Simulation summary

Ba2CdAsBi (space group Cmc2_1), (100)-oriented surface, film thickness 4.7 Å by TASK → ionisation energy 1.94 eV
copper zinc silicon sulfide (space group Pmn2_1), Pd at the Zn position (PdZn), substitution level 1/4 by LDA → calculated maximum bandgap in the neighbourhood of the Fermi energy 1.454 eV, calculated occupied-unoccupied gap 0.000 eV; vs experimental value: undoped Cu2ZnSiS4 (orthorhombic, wurtzite-derived, Pmn21): band gap = 3.25 eV
Ti2GaC (space group R3m) by r2SCAN+SOC (remark: doubtful: it includes the strain energy of another functional's geometry) → heat of formation -0.85 eV per atom
Ca4MgTe5 (space group R-3m), neutral Ca monovacancy (VCa) (site 2 of 2), 30-site supercell, all Δμ = 0 relative to the elemental phases by PET-MAD-S 1.6 (machine-learned potential) → E_form 5.01 eV
TaMo3Se6Te2 (space group P1) by r2SCAN+rVV10 → D(E) averaged from about 0.4 eV below to about 0.4 eV above E_F 0.364 states/eV per atom
TiCoGe (space group Pnma), (100)-oriented surface, film thickness 12.3 Å by BEEF-vdW → D(E) averaged from about 0.2 eV below to about 0.2 eV above E_F 0.702 states/eV per atom
Ta2O5 (space group Cmmm), S substituting for O (site 3 of 3), 1 in 30 by HSE06 → a-axis lattice constant 3.819 Å, b lattice parameter 13.21 Å, length of lattice vector c 3.824 Å, average distance from the impurity site to the 2 nearest atoms 2.385 Å, volume change per atom 0.366 %
V6GeSb (space group Pm-3), neutral Ge monovacancy (v_{Ge}), periodic cell with 32 atoms by PBEsol → D(E) averaged from about 0.4 eV below to about 0.4 eV above E_F 1.228 states/eV per atom
MnAl (space group P4/mmm), Ga substituting for Al, 25% Ga by MGGAC → D(E) averaged from about 0.4 eV below to about 0.4 eV above E_F 0.527 states/eV per atom, spin polarization P close to the Fermi level -38.82 %, net spin magnetization integrated over the cell 10.7 μB, largest atomic spin magnetic moment 2.823 μB
CuAl2-type dichromium boride, F at the B position (FB), substitution level 1/8 by PBEsol+DMFT → maximum long-time d-shell magnetic moment in the paramagnetic phase 0.488 μB, maximum short-time (τ = 0) d-shell moment 2.071 μB
Na4GaI5 (space group C2/m), (110)-oriented surface, film thickness 8.6 Å by vdW-DF2 → ionisation energy 5.52 eV
Pd2Au7CuSn6 (space group Pm) by vdW-DF3-opt2 (remark: doubtful: it includes the strain energy of another functional's geometry) → heat of formation -0.16 eV per atom
ordered NbMo0.5W0.5Se4 (space group Pm) by LAK → D(E) averaged from about 0.4 eV below to about 0.4 eV above E_F 0.390 states/eV per atom
AuCuNi3Sn2 (space group Cm), (010)-oriented surface, film thickness 3.9 Å by PBEsol → D(E) averaged from about 0.2 eV below to about 0.2 eV above E_F 0.948 states/eV per atom
Pb3Se2Te (space group P-3m1), (11-20)-oriented surface, film thickness 4.4 Å by r2SCAN → γ_surf 0.22 J m⁻²
AlB2-type niobium diboride (space group P6/mmm), Br at the B position (BrB), with 6.25% bromine by PBEsol → D(E) averaged from about 0.4 eV below to about 0.4 eV above E_F 0.345 states/eV per atom
A7 antimony by MN12-SX → D(E) averaged from about 0.4 eV below to about 0.4 eV above E_F 0.099 states/eV per atom
CsCrP2S7 (space group C2) by M11 → calculated maximum bandgap in the neighbourhood of the Fermi energy 7.514 eV, calculated occupied-unoccupied gap 7.514 eV, largest atomic spin magnetic moment 3.119 μB
La2PdO2 (space group I4/mmm), (100)-oriented surface, film thickness 5.9 Å by r2SCAN+D3(BJ)-ATM → γ_surf 1.15 J m⁻²
TaW4Al6 (space group Amm2) by EAM (force field) → maximum phonon frequency at Γ (simulation cell) 304.2 cm⁻¹
ordered In0.375Ga0.5Al0.125N (space group R3m), neutral In interstitial (In_{i}), 48-site supercell, all Δμ = 0 relative to the elemental phases by PET-OMat-S (machine-learned potential) → E_form 4.69 eV
In3BiSSeTe4 (space group Cm) by r2SCAN+D3(BJ) → average volume per atom 29.4 Å³/atom
Ag8CuIn5 (space group P3m1) by TASK → D(E) averaged from about 0.4 eV below to about 0.4 eV above E_F 0.284 states/eV per atom
Fe8Pt6CoPd (space group P-1) by PBEsol → magnetization M 1.65 Bohr magnetons per atom
Sc2IrBiO8 (space group Cmmm) by r2SCAN (remark: not the ground state) → a-axis lattice constant 6.673 Å, b lattice parameter 6.835 Å, length of lattice vector c 6.431 Å
Ta2NbCN2 (space group Cm), neutral N monovacancy (VN) (next to 4 Nb and 2 Ta), 36-site supercell, all Δμ = 0 relative to the elemental phases by PET-OMAD-S (machine-learned potential) → E_form 3.88 eV
Ru2RhCoAl4 (space group R3m), Cu substituting for Ru (8-fold site), 1 in 8 by r2SCAN → a-axis lattice constant 4.165 Å, length of lattice vector c 20.43 Å, average distance from the impurity site to the 8 nearest atoms 2.608 Å, volume change per atom -0.027 %
Hf3S3Se2Te, neutral antisite S on the Se sublattice (SSe) in a sheet, periodic cell with 36 atoms by HSE06 (remark: doubtful) → ionisation energy 6.08 eV
YTi2Al4 (space group I4/mmm), (100)-oriented surface, film thickness 6.8 Å by HISS → work function Φ 4.49 eV
Sc2SbSe (space group Pnma), Sn at the Sb position (SnSb), substitution level 1/8 by LDA (remark: doubtful: it includes the strain energy of another functional's geometry) → substitution energy E_sub 0.84 eV
NbCo2 (space group P63/mmc), (10-10) surface, 8.2 Å film by PBEsol → γ_surf 2.96 J m⁻²
Al2Se5 (space group C2/m), nanosheet, 4-layer-thick film by rVV10 → hole effective mass (harmonic mean over directions) 0.625 mₑ